DFT results

Calculations on hole-type charge carriers in Sr2CdAs2 [Cmc21, orthorhombic] with r2SCAN with spin–orbit coupling (remark: The undoped crystal's own electrons and holes change the coefficient by 10 μV/K or more up to 10¹⁸ per cm³ at 900 K, and the second set's often at heavier doping and lower temperature too. Those values hang on the gap, and on giving electrons and holes the same relaxation time. r2SCAN usually makes a gap too narrow. HSE06 gives these bands a gap of 1.19 eV) yield a thermoelectric power at 600 K and a carrier density of 1e+18 cm⁻³ of 540 μV/K, a thermoelectric power at 600 K and a carrier density of 1e+19 cm⁻³ of 346 μV/K, a thermoelectric power at 600 K and a carrier density of 1e+20 cm⁻³ of 179 μV/K and a thermoelectric power at 600 K and a carrier density of 1e+21 cm⁻³ of 75 μV/K.

With r2SCAN with spin–orbit coupling, we obtain for hole-type charge carriers in beta-lithium aluminide (remark: The undoped crystal's own electrons and holes change the coefficient by 10 μV/K or more up to 10²⁰ per cm³ at 300 K, up to 10²¹ at 600 K and up to 10²¹ at 900 K, and the second set's often at heavier doping and lower temperature too. Those values, of which some even have their sign reversed, hang on the overlap, and on giving electrons and holes the same relaxation time. r2SCAN can close a real gap. HSE06 gives these bands no gap) a thermoelectric power at 600 K and a carrier density of 1e+18 cm⁻³ of -24 μV/K, a thermoelectric power at 600 K and a carrier density of 1e+19 cm⁻³ of -23 μV/K, a thermoelectric power at 600 K and a carrier density of 1e+20 cm⁻³ of -20 μV/K and a thermoelectric power at 600 K and a carrier density of 1e+21 cm⁻³ of 20 μV/K.

Calculations on electrons in the conduction band of Sr2TaN3 [C2/c, monoclinic] with HSE06 with spin–orbit coupling yield a thermoelectric power at 600 K and a carrier density of 1e+18 cm⁻³ of -725 μV/K, a thermoelectric power at 600 K and a carrier density of 1e+19 cm⁻³ of -527 μV/K, a thermoelectric power at 600 K and a carrier density of 1e+20 cm⁻³ of -330 μV/K and a thermoelectric power at 600 K and a carrier density of 1e+21 cm⁻³ of -143 μV/K.

With HSE06 with spin–orbit coupling, we obtain for hole-type charge carriers in K2Na(NH2)3 [P42/m, tetragonal] (remark: The holes are so heavy that they may hop rather than move in bands, which the calculation assumes) a thermoelectric power at 600 K and a carrier density of 1e+18 cm⁻³ of 796 μV/K, a thermoelectric power at 600 K and a carrier density of 1e+19 cm⁻³ of 598 μV/K, a thermoelectric power at 600 K and a carrier density of 1e+20 cm⁻³ of 400 μV/K and a thermoelectric power at 600 K and a carrier density of 1e+21 cm⁻³ of 205 μV/K.

Calculations on electrons in the conduction band of CdAsP [I212121, orthorhombic] with HSE06 with spin–orbit coupling yield a thermoelectric power at 600 K and a carrier density of 1e+18 cm⁻³ of -479 μV/K, a thermoelectric power at 600 K and a carrier density of 1e+19 cm⁻³ of -286 μV/K and a thermoelectric power at 600 K and a carrier density of 1e+20 cm⁻³ of -126 μV/K.

Calculations on electrons in CuGeIrS4 [Imma] with r2SCAN with spin–orbit coupling (remark: The undoped crystal's own electrons and holes change the coefficient by 10 μV/K or more up to 10¹⁸ per cm³ at 900 K, and the second set's often at heavier doping and lower temperature too. Those values hang on the gap, and on giving electrons and holes the same relaxation time. r2SCAN usually makes a gap too narrow. HSE06 gives these bands a gap of 1.37 eV) yield a thermoelectric power at 600 K and a carrier density of 1e+18 cm⁻³ of -516 μV/K, a thermoelectric power at 600 K and a carrier density of 1e+19 cm⁻³ of -323 μV/K, a thermoelectric power at 600 K and a carrier density of 1e+20 cm⁻³ of -155 μV/K and a thermoelectric power at 600 K and a carrier density of 1e+21 cm⁻³ of -57 μV/K.

With r2SCAN with spin–orbit coupling, we obtain for hole-type charge carriers in Ba2SrSnO [Imma, orthorhombic] (remark: The undoped crystal's own electrons and holes change the coefficient by 10 μV/K or more up to 10¹⁹ per cm³ at 300 K, up to 10²⁰ at 600 K and up to 10²⁰ at 900 K, and the second set's often at heavier doping and lower temperature too. Those values, of which some even have their sign reversed, hang on the overlap, and on giving electrons and holes the same relaxation time. r2SCAN can close a real gap. HSE06 gives these bands no gap) a thermoelectric power at 600 K and a carrier density of 1e+18 cm⁻³ of 9 μV/K, a thermoelectric power at 600 K and a carrier density of 1e+19 cm⁻³ of 35 μV/K, a thermoelectric power at 600 K and a carrier density of 1e+20 cm⁻³ of 91 μV/K and a thermoelectric power at 600 K and a carrier density of 1e+21 cm⁻³ of 55 μV/K.

With HSE06 with spin–orbit coupling, we obtain for electrons in the conduction band of Cs2HgF4 [I4/mmm, tetragonal] a thermoelectric power at 600 K and a carrier density of 1e+18 cm⁻³ of -516 μV/K, a thermoelectric power at 600 K and a carrier density of 1e+19 cm⁻³ of -320 μV/K, a thermoelectric power at 600 K and a carrier density of 1e+20 cm⁻³ of -142 μV/K and a thermoelectric power at 600 K and a carrier density of 1e+21 cm⁻³ of -41 μV/K.

Calculations on holes in CaCu4P2 [P42/mnm] with r2SCAN with spin–orbit coupling (remark: The undoped crystal's own electrons and holes change the coefficient by 10 μV/K or more up to 10²¹ per cm³ at 300 K, up to 10²¹ at 600 K and up to 10²¹ at 900 K, and the second set's often at heavier doping and lower temperature too. Those values, of which some even have their sign reversed, hang on the overlap, and on giving electrons and holes the same relaxation time. r2SCAN can close a real gap) yield a thermoelectric power at 600 K and a carrier density of 1e+18 cm⁻³ of -9 μV/K, a thermoelectric power at 600 K and a carrier density of 1e+19 cm⁻³ of -9 μV/K, a thermoelectric power at 600 K and a carrier density of 1e+20 cm⁻³ of -9 μV/K and a thermoelectric power at 600 K and a carrier density of 1e+21 cm⁻³ of -9 μV/K.

Calculations on hole-type charge carriers in Ag2HgSiS4 [Pmn21, orthorhombic] with r2SCAN with spin–orbit coupling (remark: The undoped crystal's own electrons and holes change the coefficient by 10 μV/K or more up to 10¹⁸ per cm³ at 900 K, and the second set's often at heavier doping and lower temperature too. Those values hang on the gap, and on giving electrons and holes the same relaxation time. r2SCAN usually makes a gap too narrow. HSE06 gives these bands a gap of 1.65 eV) yield a thermoelectric power at 600 K and a carrier density of 1e+18 cm⁻³ of 614 μV/K, a thermoelectric power at 600 K and a carrier density of 1e+19 cm⁻³ of 416 μV/K, a thermoelectric power at 600 K and a carrier density of 1e+20 cm⁻³ of 230 μV/K and a thermoelectric power at 600 K and a carrier density of 1e+21 cm⁻³ of 95 μV/K.

Calculations on electrons in the conduction band of ordered Ba0.5Ca0.5Te2 [P4/nbm, tetragonal] with r2SCAN with spin–orbit coupling (remark: The undoped crystal's own electrons and holes change the coefficient by 10 μV/K or more up to 10¹⁹ per cm³ at 600 K and up to 10²⁰ at 900 K, and the second set's often at heavier doping and lower temperature too. Those values hang on the gap, and on giving electrons and holes the same relaxation time. r2SCAN usually makes a gap too narrow. HSE06 gives these bands a gap of 0.80 eV) yield a thermoelectric power at 600 K and a carrier density of 1e+18 cm⁻³ of -234 μV/K, a thermoelectric power at 600 K and a carrier density of 1e+19 cm⁻³ of -509 μV/K, a thermoelectric power at 600 K and a carrier density of 1e+20 cm⁻³ of -335 μV/K and a thermoelectric power at 600 K and a carrier density of 1e+21 cm⁻³ of -159 μV/K.

With r2SCAN with spin–orbit coupling, we obtain for electrons in the conduction band of ordered Ga0.25Al0.75N [Cm, monoclinic] a thermoelectric power at 600 K and a carrier density of 1e+18 cm⁻³ of -422 μV/K, a thermoelectric power at 600 K and a carrier density of 1e+19 cm⁻³ of -230 μV/K and a thermoelectric power at 600 K and a carrier density of 1e+20 cm⁻³ of -80 μV/K.

With HSE06 with spin–orbit coupling, we obtain for hole-type charge carriers in AgCd2GaS4 [I-42m, tetragonal] a thermoelectric power at 600 K and a carrier density of 1e+18 cm⁻³ of 720 μV/K, a thermoelectric power at 600 K and a carrier density of 1e+19 cm⁻³ of 522 μV/K, a thermoelectric power at 600 K and a carrier density of 1e+20 cm⁻³ of 329 μV/K and a thermoelectric power at 600 K and a carrier density of 1e+21 cm⁻³ of 161 μV/K.

With r2SCAN with spin–orbit coupling, we obtain for holes in CaBi2B4O10 [P-1] a thermoelectric power at 600 K and a carrier density of 1e+18 cm⁻³ of 736 μV/K, a thermoelectric power at 600 K and a carrier density of 1e+19 cm⁻³ of 538 μV/K, a thermoelectric power at 600 K and a carrier density of 1e+20 cm⁻³ of 338 μV/K and a thermoelectric power at 600 K and a carrier density of 1e+21 cm⁻³ of 130 μV/K.

With HSE06 with spin–orbit coupling, we obtain for hole-type charge carriers in CaB2C2 [I4/mcm, tetragonal] a thermoelectric power at 600 K and a carrier density of 1e+18 cm⁻³ of 664 μV/K, a thermoelectric power at 600 K and a carrier density of 1e+19 cm⁻³ of 466 μV/K, a thermoelectric power at 600 K and a carrier density of 1e+20 cm⁻³ of 274 μV/K and a thermoelectric power at 600 K and a carrier density of 1e+21 cm⁻³ of 121 μV/K.

Calculations on electrons in the conduction band of YAg3Se3 [R-3, rhombohedral] with HSE06 with spin–orbit coupling yield a thermoelectric power at 600 K and a carrier density of 1e+18 cm⁻³ of -364 μV/K, a thermoelectric power at 600 K and a carrier density of 1e+19 cm⁻³ of -180 μV/K and a thermoelectric power at 600 K and a carrier density of 1e+20 cm⁻³ of -59 μV/K.